Computed values

intermetallic TiNb<sub>2</sub>Fe<sub>4</sub>Sn (#123)
functional: r²SCAN
E<sub>f</sub>: 0.0 eV/atom

calcium chromium oxide Ca<sub>5</sub>Cr<sub>3</sub>O<sub>13</sub> (#176), (10-11) surface plane
functional: r²SCAN
work function Φ: 3.9 eV

AgAsSe(011) surface (#62)
functional: r2SCAN+rVV10
work function Φ: 5.3 eV

zinc chromium nitride ZnCr<sub>4</sub>N<sub>3</sub> (#12)
functional: r²SCAN
mean atomic volume: 10 Å3/atom